First-principles data

## CuF (I41/amd)
r2SCAN results
electron effective mass in the ab plane: 1.9 mₑ
effective electron mass in the c direction: 1.3 mₑ

## MnFeRh<sub>4</sub>Ga<sub>2</sub> (P4/mmm)
r2SCAN results
reflectance at a wavelength of 450 nm: 51 %
reflectance at a wavelength of 550 nm: 51 %
reflectance at a wavelength of 633 nm: 52 %
reflectance at a wavelength of 650 nm: 53 %

## BaCoIrP<sub>2</sub> (I-4m2)
r2SCAN results
CIE L*: 67
CIELAB red-green coordinate a*: 10
CIELAB b* (+ yellow, − blue): 0.00
colour coordinate C* (CIELAB): 10

## UFeAs (C2/m)
r2SCAN results
bandgap calculated with spin–orbit coupling (SOC): 0.00 eV

## ScGa (P4/mmm)
r2SCAN results
magnitude of C<sub>Q</sub>(Ga): 30.4 MHz
highest NQR transition frequency for Ga: 15.2 MHz

## MnAu<sub>4</sub>Zn<sub>7</sub> (P-1)
r2SCAN results
first-neighbor distance r(Zn–Zn): 2.60 Å
nearest-neighbour Au–Zn distance: 2.63 Å
nearest-neighbour Mn–Zn distance: 2.72 Å

## Cu<sub>2</sub>CrTe<sub>4</sub> (I-42m)
r2SCAN+rVV10 results
ω<sub>p</sub>: 1.90 eV
root-mean-square Fermi velocity: 3.05 ×10⁵ m/s
λ × ρ<sub>0</sub>: 43.4 ×10⁻¹⁶ Ω m²
lowest Drude plasma frequency: 0.99 eV
largest intraband plasma frequency: 2.22 eV
best-axis ρλ: 32.0 ×10⁻¹⁶ Ω m²

## SrLa<sub>2</sub>Pt<sub>2</sub> (P4/mbm)
r2SCAN results
n(La 5d) per atom summed over filled states: 2.2
band center ε_5d − E<sub>F</sub> of occupied La states: -2.32 eV
n(La 4f) per atom summed over filled states: 0.2
band center ε_4f − E<sub>F</sub> of occupied La states: -2.24 eV
n(Pt 5d) per atom summed over filled states: 9.1
band center ε_5d − E<sub>F</sub> of occupied Pt states: -3.27 eV

## KEu2I5 (P21/c)
r2SCAN+rVV10 results
band gap pressure coefficient: -118 meV/GPa
calculated band-gap deformation potential dE_g/d ln V: 2.49 eV
calculated direct band gap deformation potential ∂E<sub>g</sub>,dir/∂ln V: 2.49 eV
d ln μ/d ln V of the magnetic moment μ: 0.00
inverse volume compressibility: 21.1 GPa

## Hf<sub>2</sub>Ni<sub>2</sub>Ir<sub>2</sub>ZnAl (P-4m2)
r2SCAN results
imaginary dielectric function ε<sub>2</sub> (interband only) at 0.5 eV: 57
imaginary dielectric function ε<sub>2</sub> (interband only) at 0.75 eV: 64
imaginary dielectric function ε<sub>2</sub> (interband only) at 1 eV: 22
imaginary dielectric function ε<sub>2</sub> (interband only) at 1.25 eV: 11
imaginary dielectric function ε<sub>2</sub> (interband only) at 1.5 eV: 11
imaginary dielectric function ε<sub>2</sub> (interband only) at 2 eV: 9.8

## CrPd<sub>9</sub>Sb<sub>2</sub> (P4/mmm)
r2SCAN results
average Cr Bader charge: 0.97 e
average Pd Bader charge: -0.26 e
average Sb Bader charge: 0.67 e

## La<sub>2</sub>MgCo (C2/m)
r2SCAN results
La 5d PDOS at E<sub>F</sub> (states/eV/La atom): 0.89
La 4f PDOS at E<sub>F</sub> (states/eV/La atom): 0.083
Co 3d PDOS at E<sub>F</sub> (states/eV/Co atom): 0.51

## V<sub>5</sub>Fe<sub>2</sub> (C2/m)
r2SCAN results
magnetic moment: 0.0 μ_B/atom

## Mg<sub>14</sub>ZnSb (P-6m2)
r2SCAN results
ω<sub>p</sub>: 4.62 eV
root-mean-square Fermi velocity: 7.13 ×10⁵ m/s
λ × ρ<sub>0</sub>: 17.3 ×10⁻¹⁶ Ω m²
lowest Drude plasma frequency: 4.26 eV
largest intraband plasma frequency: 5.28 eV
best-axis ρλ: 14.2 ×10⁻¹⁶ Ω m²

## UMg2Tl3Se6 (C2/m, monoclinic)
r2SCAN+rVV10 results
energy offset ΔE to the next same-spin valence band: 0.14 eV

## Hg<sub>2</sub>TlF (Pmmn)
r2SCAN+rVV10 shifted to the HSE06 gap results
n<sub>∞</sub>: 3.59
optical dielectric constant: 12.9
RI at 589 nm: 4.20
long-wavelength birefringence: 0.462
birefringence (λ = 589 nm): 1.449
lowest photon energy with direct absorption coefficient α<sub>dir</sub> ≥ 1 μm⁻¹: 1.07 eV